Relaxed structures from a DFT study of W on Zr's site at the prismatic ⟨a⟩ edge dislocation in Zr (P63/mmc)

They can include metastable forms and reference structures, such as a clean host or a free molecule. Learned potentials proposed many of the starting structures, and made any amorphous part.

The defect in the dipole's cell (WZr647), relaxed in PBEsol with the first 420 atoms held:
648
Lattice="42.8226 0 0 1.4974 33.2304 0 0 0 10.2462" pbc="T T T"
Zr 25.672 1.623 0.001
Zr 35.514 1.585 0.002
Zr 22.397 1.718 0.001
Zr 38.797 1.658 0.001
Zr 19.105 1.843 0.001
Zr 42.098 1.768 0.001
Zr 2.595 1.905 0.001
Zr 5.899 1.98 0.001
Zr 9.207 1.999 0
Zr 12.515 1.992 0
Zr 15.815 1.95 0.001
Zr 27.325 4.314 0.002
Zr 30.59 4.271 0.002
Zr 33.858 4.281 0.002
Zr 37.131 4.336 0.002
Zr 24.057 4.397 0.002
Zr 40.414 4.427 0.001
Zr 20.778 4.509 0.001
Zr 0.894 4.551 0.001
Zr 17.471 4.646 0.001
Zr 4.231 4.682 0.001
Zr 7.544 4.727 0
Zr 10.853 4.735 0
Zr 14.162 4.714 0.001
Zr 28.981 7.032 0.002
Zr 32.212 7.011 0.002
Zr 35.45 7.041 0.002
Zr 25.745 7.098 0.002
Zr 38.702 7.116 0.001
Zr 22.488 7.199 0.002
Zr 41.988 7.227 0.001
Zr 19.185 7.325 0.002
Zr 2.51 7.369 0
Zr 5.886 7.537 -0.001
Zr 15.815 7.493 0.002
Zr 9.193 7.571 0
Zr 12.492 7.559 0
Zr 27.467 9.833 0.002
Zr 30.615 9.784 0.002
Zr 33.768 9.786 0.002
Zr 36.917 9.84 0.002
Zr 24.33 9.92 0.002
Zr 40.05 9.937 0.001
Zr 21.213 10.041 0.002
Zr 43.151 10.082 0
Zr 18.153 10.219 0.001
Zr 3.355 10.304 0
Zr 6.324 10.525 0
Zr 15.158 10.459 0
Zr 9.267 10.57 -0.001
Zr 12.204 10.558 0.001
Zr 22.896 12.801 0.002
Zr 41.447 12.831 0.001
Zr 1.659 13.036 0
Zr 19.847 12.976 0.001
Zr 4.687 13.236 0
Zr 16.818 13.181 0.001
Zr 7.727 13.33 0
Zr 10.751 13.344 0
Zr 13.777 13.309 0.001
Zr 21.46 15.733 0.001
Zr 18.414 15.911 0.001
Zr 3.085 15.954 0
Zr 15.351 16.044 0
Zr 6.154 16.076 0
Zr 9.221 16.135 0
Zr 12.281 16.124 0
Zr 19.999 18.65 0.001
Zr 4.565 18.797 0
Zr 16.923 18.771 0
Zr 7.654 18.88 0
Zr 10.747 18.906 0
Zr 13.839 18.861 0
Zr 18.519 21.497 0
Zr 6.061 21.604 0
Zr 12.302 21.647 0
Zr 15.416 21.59 0
Zr 9.18 21.653 0
Zr 20.145 24.205 0
Zr 4.434 24.31 0.001
Zr 17.028 24.303 0
Zr 7.579 24.374 0
Zr 10.735 24.395 0
Zr 13.888 24.37 0
Zr 2.624 26.989 0.001
Zr 18.805 26.991 0
Zr 5.873 27.066 0.001
Zr 9.109 27.109 0
Zr 12.341 27.111 0
Zr 15.57 27.069 0
Zr 20.538 29.638 0
Zr 4.163 29.723 0.001
Zr 17.263 29.738 0
Zr 7.441 29.791 0
Zr 10.717 29.817 0
Zr 13.992 29.8 0
Zr 41.984 32.232 0.001
Zr 22.217 32.285 0.001
Zr 2.478 32.367 0.001
Zr 18.929 32.405 0.001
Zr 5.774 32.464 0.001
Zr 9.064 32.509 0
Zr 12.359 32.514 0
Zr 15.648 32.483 0.001
Zr 24.01 0.812 2.562
Zr 20.722 0.927 2.562
Zr 40.465 0.885 2.563
Zr 0.959 1.019 2.562
Zr 17.437 1.04 2.562
Zr 4.252 1.104 2.562
Zr 7.548 1.144 2.562
Zr 10.858 1.146 2.562
Zr 14.158 1.115 2.562
Zr 28.945 3.427 2.563
Zr 32.221 3.416 2.563
Zr 35.497 3.45 2.563
Zr 25.674 3.481 2.563
Zr 38.778 3.525 2.563
Zr 22.4 3.577 2.563
Zr 42.074 3.641 2.563
Zr 19.111 3.702 2.562
Zr 2.565 3.772 2.562
Zr 5.868 3.815 2.562
Zr 9.192 3.811 2.562
Zr 12.52 3.81 2.562
Zr 15.829 3.793 2.562
Zr 30.59 6.118 2.563
Zr 33.822 6.127 2.563
Zr 24.126 6.227 2.563
Zr 27.36 6.154 2.563
Zr 37.06 6.177 2.563
Zr 20.871 6.325 2.563
Zr 40.314 6.259 2.563
Zr 0.78 6.364 2.562
Zr 4.149 6.444 2.561
Zr 7.514 6.436 2.561
Zr 10.855 6.436 2.562
Zr 14.204 6.439 2.563
Zr 17.565 6.43 2.563
Zr 32.183 8.837 2.564
Zr 25.886 8.916 2.563
Zr 29.029 8.854 2.564
Zr 35.339 8.866 2.564
Zr 38.481 8.937 2.563
Zr 22.765 9.011 2.563
Zr 41.598 9.038 2.562
Zr 19.672 9.122 2.563
Zr 1.852 9.156 2.561
Zr 7.788 9.242 2.561
Zr 10.742 9.245 2.56
Zr 13.693 9.245 2.559
Zr 4.849 9.253 2.56
Zr 16.643 9.253 2.563
Zr 24.39 11.719 2.563
Zr 39.957 11.738 2.563
Zr 21.299 11.835 2.563
Zr 43.042 11.869 2.562
Zr 3.256 12.031 2.561
Zr 18.245 11.991 2.562
Zr 6.252 12.135 2.561
Zr 9.245 12.12 2.561
Zr 12.247 12.128 2.562
Zr 15.234 12.129 2.562
Zr 22.905 14.56 2.562
Zr 19.847 14.716 2.562
Zr 1.649 14.751 2.562
Zr 4.686 14.91 2.562
Zr 16.806 14.877 2.562
Zr 7.721 14.977 2.562
Zr 10.741 14.984 2.562
Zr 13.764 14.97 2.562
Zr 21.44 17.472 2.562
Zr 18.396 17.64 2.562
Zr 3.083 17.668 2.562
Zr 6.146 17.778 2.561
Zr 9.209 17.829 2.561
Zr 12.265 17.821 2.561
Zr 15.333 17.754 2.562
Zr 20.008 20.408 2.561
Zr 16.929 20.532 2.562
Zr 4.534 20.555 2.562
Zr 7.631 20.631 2.562
Zr 13.832 20.615 2.561
Zr 10.731 20.654 2.562
Zr 18.584 23.295 2.561
Zr 6 23.404 2.562
Zr 12.303 23.443 2.561
Zr 15.45 23.387 2.561
Zr 9.15 23.45 2.561
Zr 20.449 26.014 2.561
Zr 4.234 26.131 2.562
Zr 17.187 26.119 2.561
Zr 7.483 26.199 2.562
Zr 10.718 26.221 2.562
Zr 13.95 26.192 2.561
Zr 22.161 28.705 2.562
Zr 2.528 28.824 2.562
Zr 18.88 28.819 2.561
Zr 5.808 28.908 2.562
Zr 15.611 28.906 2.561
Zr 9.079 28.956 2.562
Zr 12.346 28.957 2.561
Zr 23.836 31.37 2.562
Zr 20.542 31.496 2.562
Zr 43.67 31.486 2.562
Zr 4.143 31.59 2.562
Zr 17.265 31.596 2.562
Zr 7.425 31.656 2.562
Zr 10.708 31.683 2.562
Zr 13.991 31.662 2.562
Zr 25.672 1.623 5.125
Zr 35.515 1.585 5.125
Zr 22.397 1.718 5.124
Zr 38.797 1.658 5.125
Zr 19.105 1.843 5.124
Zr 42.098 1.768 5.124
Zr 2.595 1.905 5.124
Zr 5.899 1.98 5.124
Zr 9.207 1.999 5.123
Zr 12.515 1.992 5.123
Zr 15.815 1.95 5.124
Zr 27.325 4.314 5.125
Zr 30.59 4.271 5.125
Zr 33.857 4.28 5.125
Zr 37.131 4.336 5.125
Zr 24.057 4.397 5.125
Zr 40.414 4.427 5.124
Zr 20.778 4.509 5.124
Zr 0.894 4.551 5.124
Zr 17.471 4.646 5.124
Zr 4.231 4.682 5.124
Zr 7.544 4.728 5.123
Zr 10.853 4.735 5.123
Zr 14.162 4.714 5.124
Zr 28.981 7.032 5.125
Zr 32.212 7.011 5.125
Zr 35.45 7.041 5.125
Zr 25.745 7.098 5.125
Zr 38.702 7.116 5.125
Zr 22.489 7.199 5.125
Zr 41.988 7.227 5.124
Zr 19.185 7.325 5.125
Zr 2.51 7.369 5.123
Zr 5.886 7.537 5.122
Zr 15.815 7.493 5.125
Zr 9.193 7.571 5.123
Zr 12.492 7.559 5.123
Zr 27.467 9.833 5.125
Zr 30.615 9.784 5.125
Zr 33.768 9.786 5.125
Zr 36.917 9.84 5.125
Zr 24.33 9.92 5.125
Zr 40.05 9.937 5.124
Zr 21.213 10.041 5.125
Zr 43.151 10.082 5.123
Zr 18.153 10.219 5.124
Zr 3.355 10.304 5.123
Zr 6.324 10.525 5.123
Zr 15.158 10.459 5.123
Zr 9.267 10.57 5.123
Zr 12.204 10.558 5.124
Zr 22.896 12.801 5.125
Zr 41.447 12.831 5.124
Zr 1.659 13.036 5.123
Zr 19.847 12.975 5.125
Zr 4.687 13.236 5.123
Zr 16.818 13.181 5.124
Zr 7.727 13.33 5.123
Zr 10.75 13.344 5.123
Zr 13.776 13.309 5.124
Zr 21.46 15.733 5.124
Zr 18.414 15.911 5.124
Zr 3.085 15.954 5.123
Zr 15.351 16.044 5.124
Zr 6.154 16.076 5.123
Zr 9.221 16.135 5.123
Zr 12.281 16.124 5.123
Zr 19.999 18.65 5.124
Zr 4.565 18.797 5.123
Zr 16.923 18.771 5.124
Zr 7.654 18.88 5.123
Zr 10.747 18.906 5.123
Zr 13.839 18.861 5.123
Zr 18.519 21.497 5.123
Zr 6.061 21.604 5.123
Zr 12.302 21.647 5.123
Zr 15.416 21.59 5.123
Zr 9.18 21.653 5.123
Zr 20.145 24.205 5.123
Zr 4.434 24.31 5.124
Zr 17.028 24.303 5.123
Zr 7.579 24.374 5.123
Zr 10.735 24.395 5.123
Zr 13.888 24.37 5.123
Zr 2.624 26.989 5.124
Zr 18.805 26.991 5.123
Zr 5.873 27.066 5.124
Zr 9.109 27.109 5.123
Zr 12.341 27.111 5.123
Zr 15.57 27.069 5.123
Zr 20.538 29.638 5.123
Zr 4.163 29.723 5.124
Zr 17.263 29.738 5.123
Zr 7.441 29.791 5.123
Zr 10.717 29.817 5.123
Zr 13.992 29.8 5.123
Zr 41.984 32.232 5.124
Zr 22.217 32.285 5.124
Zr 2.478 32.367 5.124
Zr 18.929 32.405 5.124
Zr 5.774 32.464 5.124
Zr 9.064 32.509 5.124
Zr 12.359 32.514 5.123
Zr 15.648 32.483 5.124
Zr 24.01 0.812 7.685
Zr 20.722 0.927 7.685
Zr 40.465 0.885 7.686
Zr 0.959 1.019 7.685
Zr 17.437 1.04 7.685
Zr 4.252 1.104 7.685
Zr 7.547 1.144 7.685
Zr 10.857 1.146 7.685
Zr 14.158 1.115 7.685
Zr 28.945 3.427 7.686
Zr 32.221 3.416 7.686
Zr 35.497 3.45 7.686
Zr 25.674 3.481 7.686
Zr 38.778 3.526 7.686
Zr 22.4 3.577 7.686
Zr 42.074 3.641 7.686
Zr 19.111 3.702 7.685
Zr 2.565 3.772 7.686
Zr 5.868 3.815 7.685
Zr 9.192 3.811 7.685
Zr 12.52 3.81 7.685
Zr 15.829 3.793 7.685
Zr 30.59 6.118 7.686
Zr 33.822 6.127 7.686
Zr 24.126 6.227 7.686
Zr 27.36 6.154 7.686
Zr 37.06 6.177 7.686
Zr 20.871 6.325 7.686
Zr 40.314 6.259 7.686
Zr 0.78 6.364 7.685
Zr 4.149 6.444 7.684
Zr 7.513 6.436 7.684
Zr 10.855 6.436 7.685
Zr 14.203 6.439 7.686
Zr 17.565 6.43 7.686
Zr 32.183 8.837 7.687
Zr 25.886 8.916 7.686
Zr 29.029 8.854 7.687
Zr 35.339 8.866 7.687
Zr 38.481 8.937 7.686
Zr 22.765 9.011 7.686
Zr 41.598 9.038 7.685
Zr 19.672 9.122 7.686
Zr 1.852 9.156 7.684
Zr 7.788 9.242 7.684
Zr 10.742 9.245 7.683
Zr 13.693 9.245 7.682
Zr 4.849 9.253 7.683
Zr 16.643 9.253 7.686
Zr 24.39 11.719 7.686
Zr 39.957 11.738 7.686
Zr 21.299 11.835 7.686
Zr 43.042 11.869 7.685
Zr 3.256 12.031 7.684
Zr 18.245 11.991 7.685
Zr 6.252 12.135 7.684
Zr 9.245 12.12 7.684
Zr 12.247 12.129 7.685
Zr 15.234 12.129 7.685
Zr 22.905 14.56 7.686
Zr 19.847 14.716 7.685
Zr 1.649 14.751 7.685
Zr 4.686 14.91 7.685
Zr 16.806 14.877 7.685
Zr 7.721 14.977 7.685
Zr 10.741 14.984 7.685
Zr 13.764 14.969 7.685
Zr 21.44 17.472 7.685
Zr 18.396 17.64 7.685
Zr 3.083 17.668 7.685
Zr 6.146 17.778 7.684
Zr 9.209 17.829 7.684
Zr 12.265 17.821 7.684
Zr 15.333 17.754 7.685
Zr 20.008 20.408 7.684
Zr 16.929 20.532 7.684
Zr 4.534 20.555 7.685
Zr 7.631 20.631 7.685
Zr 13.832 20.615 7.684
Zr 10.731 20.654 7.685
Zr 18.584 23.295 7.684
Zr 6 23.404 7.685
Zr 12.303 23.443 7.684
Zr 15.45 23.387 7.684
Zr 9.15 23.45 7.684
Zr 20.449 26.014 7.684
Zr 4.234 26.131 7.685
Zr 17.187 26.119 7.684
Zr 7.483 26.199 7.685
Zr 10.719 26.221 7.684
Zr 13.95 26.192 7.684
Zr 22.161 28.705 7.685
Zr 2.528 28.824 7.685
Zr 18.88 28.819 7.685
Zr 5.808 28.908 7.685
Zr 15.611 28.906 7.684
Zr 9.079 28.956 7.684
Zr 12.346 28.957 7.685
Zr 23.836 31.37 7.685
Zr 20.542 31.496 7.685
Zr 43.67 31.486 7.686
Zr 4.143 31.59 7.685
Zr 17.265 31.596 7.685
Zr 7.425 31.656 7.685
Zr 10.708 31.683 7.685
Zr 13.991 31.662 7.685
Zr 32.235 1.547 -0.001
Zr 28.95 1.56 0.002
Zr 29.079 12.615 0.001
Zr 32.175 12.573 0.001
Zr 35.277 12.608 0
Zr 25.981 12.688 0.001
Zr 38.375 12.689 0.002
Zr 30.648 15.417 0.001
Zr 27.578 15.474 0.001
Zr 36.764 15.455 0
Zr 24.508 15.57 0.001
Zr 39.824 15.581 0.004
Zr 42.862 15.774 0.004
Zr 26.102 18.335 0.002
Zr 29.158 18.267 0.004
Zr 32.184 18.273 0.009
Zr 38.225 18.319 0.021
Zr 23.057 18.489 0
Zr 41.257 18.511 0
Zr 36.679 21.034 0.017
Zr 30.692 21.134 0.008
Zr 24.662 21.215 -0.001
Zr 21.61 21.376 0.001
Zr 42.693 21.392 0.002
Zr 2.958 21.515 0.003
Zr 26.244 23.958 0.002
Zr 40.985 24.101 0.019
Zr 1.284 24.214 0
Zr 25.383 26.789 0
Zr 32.113 26.782 0.004
Zr 35.442 26.765 0.025
Zr 22.065 26.893 0
Zr 42.17 26.878 0.014
Zr 27.112 29.436 0.002
Zr 30.444 29.411 0.011
Zr 37.091 29.393 0.008
Zr 23.83 29.511 0
Zr 43.697 29.613 0.002
Zr 28.789 32.102 0.001
Zr 32.096 32.079 0
Zr 35.404 32.084 0.002
Zr 38.688 32.133 0.001
Zr 25.501 32.18 0.002
Zr 33.741 21.199 0.133
Zr 37.939 23.936 0.079
Zr 32.16 23.965 0.134
Zr 27.292 0.739 2.563
Zr 30.588 0.715 2.562
Zr 33.876 0.724 2.563
Zr 37.164 0.778 2.563
Zr 27.495 11.634 2.563
Zr 30.608 11.58 2.563
Zr 33.732 11.585 2.563
Zr 36.849 11.644 2.563
Zr 32.16 14.321 2.563
Zr 29.071 14.372 2.563
Zr 35.252 14.364 2.563
Zr 25.987 14.45 2.563
Zr 38.341 14.454 2.563
Zr 41.42 14.584 2.563
Zr 30.634 17.116 2.563
Zr 33.677 17.089 2.563
Zr 27.564 17.184 2.563
Zr 36.748 17.166 2.563
Zr 24.492 17.297 2.562
Zr 39.823 17.324 2.563
Zr 42.861 17.514 2.562
Zr 29.125 19.932 2.563
Zr 35.191 19.854 2.563
Zr 26.084 20.026 2.562
Zr 32.147 19.966 2.563
Zr 38.201 20.086 2.563
Zr 23.053 20.224 2.561
Zr 41.206 20.267 2.563
Zr 1.442 20.436 2.563
Zr 27.699 22.74 2.563
Zr 30.616 22.714 2.565
W 33.272 22.684 2.563
Zr 36.055 22.752 2.562
Zr 24.726 22.984 2.561
Zr 39.383 22.955 2.564
Zr 21.69 23.17 2.561
Zr 42.509 23.184 2.563
Zr 2.836 23.316 2.563
Zr 33.77 25.507 2.563
Zr 27.142 25.714 2.562
Zr 30.435 25.709 2.562
Zr 37.116 25.769 2.563
Zr 23.76 25.889 2.561
Zr 40.426 25.892 2.563
Zr 43.781 26.023 2.563
Zr 28.777 28.521 2.563
Zr 32.125 28.484 2.562
Zr 35.381 28.502 2.563
Zr 25.473 28.568 2.562
Zr 38.734 28.562 2.563
Zr 42.056 28.714 2.563
Zr 30.438 31.239 2.563
Zr 33.74 31.224 2.563
Zr 27.125 31.275 2.562
Zr 37.041 31.251 2.563
Zr 40.347 31.346 2.562
Zr 33.74 21.2 4.99
Zr 32.158 23.966 4.997
Zr 32.235 1.547 5.127
Zr 28.95 1.559 5.124
Zr 29.079 12.614 5.125
Zr 32.175 12.573 5.125
Zr 35.277 12.608 5.126
Zr 25.981 12.688 5.125
Zr 38.375 12.689 5.125
Zr 30.649 15.416 5.126
Zr 33.688 15.397 5.128
Zr 27.578 15.474 5.125
Zr 36.764 15.454 5.126
Zr 24.508 15.57 5.124
Zr 39.824 15.581 5.122
Zr 42.862 15.774 5.121
Zr 35.181 18.21 5.129
Zr 26.102 18.335 5.123
Zr 29.157 18.267 5.121
Zr 32.185 18.273 5.117
Zr 38.225 18.319 5.105
Zr 23.057 18.489 5.124
Zr 41.257 18.512 5.125
Zr 1.49 18.679 5.128
Zr 36.678 21.034 5.108
Zr 27.683 21.089 5.133
Zr 30.692 21.132 5.119
Zr 24.662 21.215 5.124
Zr 21.61 21.375 5.123
Zr 42.692 21.392 5.124
Zr 2.958 21.515 5.122
Zr 37.939 23.936 5.051
Zr 26.243 23.958 5.124
Zr 29.181 24.006 5.14
Zr 23.23 24.093 5.126
Zr 40.985 24.101 5.109
Zr 1.284 24.214 5.126
Zr 25.383 26.788 5.123
Zr 28.742 26.806 5.13
Zr 32.114 26.783 5.12
Zr 35.443 26.766 5.101
Zr 38.834 26.754 5.141
Zr 22.065 26.893 5.123
Zr 42.17 26.878 5.112
Zr 27.112 29.436 5.124
Zr 30.444 29.411 5.115
Zr 33.771 29.409 5.135
Zr 37.092 29.393 5.118
Zr 23.83 29.511 5.125
Zr 40.385 29.471 5.128
Zr 43.697 29.613 5.124
Zr 28.789 32.102 5.124
Zr 32.096 32.079 5.125
Zr 35.404 32.084 5.124
Zr 38.688 32.133 5.125
Zr 25.501 32.18 5.123
Zr 39.651 21.227 5.154
Zr 35.072 23.993 5.28
Zr 27.292 0.74 7.686
Zr 30.582 0.715 7.686
Zr 33.883 0.722 7.686
Zr 37.165 0.777 7.686
Zr 27.495 11.634 7.686
Zr 30.607 11.578 7.686
Zr 33.732 11.583 7.686
Zr 36.849 11.643 7.686
Zr 32.156 14.316 7.687
Zr 29.069 14.372 7.686
Zr 35.256 14.368 7.686
Zr 25.986 14.454 7.686
Zr 38.345 14.452 7.686
Zr 41.423 14.579 7.686
Zr 30.633 17.119 7.686
Zr 33.67 17.115 7.686
Zr 27.568 17.188 7.686
Zr 36.756 17.174 7.686
Zr 24.495 17.299 7.686
Zr 39.818 17.302 7.686
Zr 42.861 17.498 7.685
Zr 29.163 19.92 7.686
Zr 32.186 19.928 7.686
Zr 35.153 19.888 7.685
Zr 26.094 20.024 7.685
Zr 38.209 19.999 7.686
Zr 23.059 20.224 7.684
Zr 41.241 20.256 7.686
Zr 1.454 20.445 7.686
Zr 27.73 22.741 7.686
Zr 30.674 22.695 7.686
Zr 33.589 22.663 7.685
Zr 36.566 22.656 7.685
Zr 24.742 22.981 7.685
Zr 39.461 23.055 7.687
Zr 21.694 23.167 7.684
Zr 42.523 23.191 7.687
Zr 2.845 23.315 7.686
Zr 27.141 25.711 7.685
Zr 30.437 25.702 7.684
Zr 33.739 25.711 7.686
Zr 37.049 25.653 7.687
Zr 23.76 25.889 7.684
Zr 40.515 25.911 7.686
Zr 43.793 26.035 7.686
Zr 28.777 28.532 7.686
Zr 32.084 28.496 7.686
Zr 35.429 28.495 7.686
Zr 25.477 28.566 7.685
Zr 38.724 28.553 7.686
Zr 42.063 28.707 7.686
Zr 30.429 31.235 7.686
Zr 33.745 31.236 7.686
Zr 37.047 31.244 7.686
Zr 27.119 31.278 7.686
Zr 40.349 31.346 7.686
Zr 35.073 23.992 10.091
Zr 33.689 15.397 10.244
Zr 35.181 18.212 10.243
Zr 1.489 18.679 10.243
Zr 27.684 21.088 10.24
Zr 39.651 21.226 10.219
Zr 29.183 24.007 10.231
Zr 23.23 24.093 10.244
Zr 28.742 26.806 10.241
Zr 38.834 26.754 10.232
Zr 33.771 29.409 10.236
Zr 40.385 29.471 10.244
